DFT (LDA) gives an anatase TiO₂ supercell of 16 formula units with 2 Ti replaced by Dy and 1 O vacancy (lowest-energy configuration found, zero stress, space group Pm, axes of the ideal anatase cell with a ≤ b) (remark: the same calculation in r2SCAN+rVV10 missed its lab check; the anatase cell is probably only metastable; functionals disagree on whether it's polar; the cell is polar, so this may be a frozen ferroelectric's response) a polar soft-mode frequency ωSM along c of 314 cm^-1 and a relative contribution of the soft mode to the lattice dielectric constant along c of 0.14.